Compound & System & Method & Remark & ⁶⁷Zn NQCC (C_Q) [MHz] & Quadrupolar asymmetry \\
\hline
amorphous InGaZnO4 & Zn atom (bonded to 4 O; 3.66 Å from the defect) at interstitial H (charge -1; as H on metal; nearest metals Zn at 1.6 Å, Zn at 1.7 Å, In at 3.2 Å, In at 3.2 Å and Ga at 3.3 Å) & r²SCAN & such values missed their lab check; a learned potential made the glass; usually not the lowest form at this charge & 37.7 & 0.81 \\